Computed values

PBEsol predicts that Si: silicon with 4 H added, structure e5acfa has an energy difference ΔE with respect to the starting configuration of -2.82 eV.